Computed values

According to r2SCAN+rVV10, La6AsSe5 [C2/m] has a ⟨V_Bader⟩(La) of 23.4 Å³, a ⟨V_Bader⟩(As) of 34.4 Å³ and a ⟨V_Bader⟩(Se) of 33.0 Å³.
At the DFT-r2SCAN level, Sn3Rh4Te [Pm] shows a D(EF) with spin-orbit interaction of 0.22 per eV per atom.
At the DFT-r2SCAN level, V2MgSe4 [C2/m] shows a shear modulus G of 39.2 GPa, a tensile modulus of 97.7 GPa, a Poisson ratio of 0.25, a mass density of 5.10 g/cm^3, a hydrostatic bulk modulus of 63.6 GPa and an elastic anisotropy index Aᵁ of 0.27.
According to DFT-r2SCAN, Ga2Ca2Ge [C2/m] has a number of electrons in occupied 4s states per Ga atom of 1.3, a barycentre of the filled part of the Ga 4s band referenced to the Fermi energy of -6.30 eV, a number of electrons in occupied 4p states per Ga atom of 2.6, a barycentre of the filled part of the Ga 4p band referenced to the Fermi energy of -2.56 eV, a number of electrons in occupied 4s states per Ge atom of 1.4 and a barycentre of the filled part of the Ge 4s band referenced to the Fermi energy of -8.95 eV.
At the DFT-r2SCAN level, AmYN2 [R-3m] shows an Y-4d N(EF) per eV per Y atom of 0.17, an Am-6d N(EF) per eV per Am atom of 0.12, an Am-5f N(EF) per eV per Am atom of 1.36 and a N-2p N(EF) per eV per N atom of 0.13.
According to DFT-r2SCAN, Hf(SO4)2·4H2O [Fddd] has a r2SCAN band gap before spin-orbit correction of 5.32 eV.
At the DFT-r2SCAN level, Na4Sc3InS8 [R-3m] shows an effective mass of electrons of 0.39 m_0.
According to DFT-r2SCAN, MnCo [Cmme] has a theoretical energy band gap of 0.00 eV.